First-principles data

According to r²SCAN, PbUO4 (lead uranate) (space group R-3m, no. 166) has an optical dielectric constant of 7.15.

At the r²SCAN level, WOBr3 (tungsten oxytribromide) (space group P-1, no. 2) shows an optical dielectric constant of 6.25.

At the r²SCAN level, O6 Te1 Tl2 Zr1 (space group Fm-3m, no. 225) shows an optical dielectric constant of 5.65, a min. optical phonon freq. (Γ point) of 80 cm^-1 and a frequency of the highest optical mode at the Γ point (LO–TO splitting included) of 764 cm^-1.

According to r²SCAN, ZnIn2Te4 (space group I-4) has an optical dielectric constant of 8.74.

According to r²SCAN, Br3 Cl3 Li4 Na2 (space group P3m1, no. 156) has an optical dielectric constant of 2.53, a min. optical phonon freq. (Γ point) of 25 cm^-1, a frequency of the highest optical mode at the Γ point (LO–TO splitting included) of 469 cm^-1 and an average polar-mode frequency ⟨ω⟩ of 144 cm^-1.

At the r²SCAN level, O9 Y2 Zr3 (space group P-1, no. 2) shows an optical dielectric constant of 4.51, a min. optical phonon freq. (Γ point) of 84 cm^-1, a frequency of the highest optical mode at the Γ point (LO–TO splitting included) of 776 cm^-1 and an average polar-mode frequency ⟨ω⟩ of 174 cm^-1.

At the r²SCAN level, Rb2HfF6 (rubidium hexafluorohafnate) (space group P-3m1, no. 164) shows an optical dielectric constant of 2.13, a min. optical phonon freq. (Γ point) of 47 cm^-1 and a frequency of the highest optical mode at the Γ point (LO–TO splitting included) of 589 cm^-1.

At the r²SCAN level, N2 Sr1 Zr1 (space group P63/mmc, no. 194) shows an optical dielectric constant of 8.72.

At the r²SCAN level, C3N4 (carbon nitride) (space group I-42m, no. 121) shows an optical dielectric constant of 5.08, a min. optical phonon freq. (Γ point) of 658 cm^-1, a frequency of the highest optical mode at the Γ point (LO–TO splitting included) of 1308 cm^-1 and an average polar-mode frequency ⟨ω⟩ of 982 cm^-1.

At the r²SCAN level, Cl2 Hf1 O1 (space group Immm, no. 71) shows an optical dielectric constant of 3.68.

According to r²SCAN, Lu3GaZr2F20 (space group P1) has an optical dielectric constant of 2.12, a min. optical phonon freq. (Γ point) of 34 cm^-1 and a frequency of the highest optical mode at the Γ point (LO–TO splitting included) of 624 cm^-1.

At the r²SCAN level, Cs1 Cu2 I3 (space group Cmcm, no. 63) shows an optical dielectric constant of 3.99, a min. optical phonon freq. (Γ point) of -30 cm^-1 and a frequency of the highest optical mode at the Γ point (LO–TO splitting included) of 151 cm^-1.

At the GGA-PBEsol level, PON (space group Pnma) shows an optical dielectric constant of 2.84, a min. optical phonon freq. (Γ point) of -131 cm^-1 and a frequency of the highest optical mode at the Γ point (LO–TO splitting included) of 1584 cm^-1.

According to r²SCAN, NdOBr (space group P4/nmm) has an optical dielectric constant of 4.41.

According to r²SCAN, NaN5 (sodium pentazolate) (space group Amm2, no. 38) has an optical dielectric constant of 2.14, a min. optical phonon freq. of -110 cm^-1 and a frequency of the highest optical mode at the Γ point (LO–TO splitting included) of 1272 cm^-1.

At the HSE level, Na3LiTi2O6 (space group C2/c) shows an optical dielectric constant of 3.73, a min. optical phonon freq. (Γ point) of 78 cm^-1 and a frequency of the highest optical mode at the Γ point (LO–TO splitting included) of 732 cm^-1.

According to r²SCAN, F3 O3 Rb3 Te1 (space group R3, no. 146) has an optical dielectric constant of 2.39, a min. optical phonon freq. (Γ point) of 48 cm^-1, a frequency of the highest optical mode at the Γ point (LO–TO splitting included) of 798 cm^-1 and an average polar-mode frequency ⟨ω⟩ of 92 cm^-1.

According to r²SCAN, ThGeO4 (space group Cmcm) has an optical dielectric constant of 3.64, a min. optical phonon freq. of -108 cm^-1 and a frequency of the highest optical mode at the Γ point (LO–TO splitting included) of 827 cm^-1.

According to r²SCAN, K2 Se2 Te1 (space group Immm, no. 71) has an optical dielectric constant of 7.36.

According to r²SCAN, Ag1 Cs1 O6 Ta2 (space group R3m, no. 160) has an optical dielectric constant of 5.22, a min. optical phonon freq. of 51 cm^-1, a frequency of the highest optical mode at the Γ point (LO–TO splitting included) of 876 cm^-1 and a vibrational frequency of silver moving in phase with its own copies of 57 cm^-1.

At the r²SCAN level, AgCu2VTe4 (space group P-42m) shows an optical dielectric constant of 9.88.

At the r²SCAN level, CoScO3 (space group R3c) shows an optical dielectric constant of 7.97, a min. optical phonon freq. (Γ point) of 241 cm^-1 and a frequency of the highest optical mode at the Γ point (LO–TO splitting included) of 677 cm^-1.

According to r²SCAN, ZnSnF6 (zinc hexafluorostannate) (space group R-3, no. 148) has an optical dielectric constant of 2.25, a min. optical phonon freq. (Γ point) of 122 cm^-1 and a frequency of the highest optical mode at the Γ point (LO–TO splitting included) of 637 cm^-1.

In the lab, SbSI (phase not stated) shows an electronic permittivity of 10 (along c, 295 K). At the r²SCAN level, SbSI (antimony sulfoiodide) (space group P3m1, no. 156) shows an optical dielectric constant of 10.07.

At the r²SCAN level, Na2 Pd1 S2 (space group Immm, no. 71) shows an optical dielectric constant of 6.29.

At the r²SCAN level, K1 Na1 O1 (space group P4/nmm, no. 129) shows an optical dielectric constant of 2.90.

At the r²SCAN level, H2 Na7 O12 P3 (space group Pmn21, no. 31) shows an optical dielectric constant of 2.17, a min. optical phonon freq. (Γ point) of -62 cm^-1 and a frequency of the highest optical mode at the Γ point (LO–TO splitting included) of 3235 cm^-1.

At the r²SCAN level, Ho1 Na1 O6 Ti2 (space group Pm, no. 6) shows an optical dielectric constant of 5.47, a min. optical phonon freq. (Γ point) of 103 cm^-1, a frequency of the highest optical mode at the Γ point (LO–TO splitting included) of 816 cm^-1 and an average polar-mode frequency ⟨ω⟩ of 142 cm^-1.

At the r²SCAN level, Na2ThTi3O9 (space group P-3c1) shows an optical dielectric constant of 5.65, a min. optical phonon freq. of 62 cm^-1, a frequency of the highest optical mode at the Γ point (LO–TO splitting included) of 845 cm^-1, a maximum principal refractive index n_max of 2.39 and a largest principal component of the Born dynamical charge on titanium of 8.39 e.

At the r²SCAN level, TlF (thallium(I) fluoride) (space group P4/nmm, no. 129) shows an optical dielectric constant of 4.47.

According to r²SCAN, As2 Au2 K3 Na1 (space group P21/m, no. 11) has an optical dielectric constant of 7.49.

According to r²SCAN, S11 Ta2 Tl4 (space group P-1, no. 2) has an optical dielectric constant of 6.78.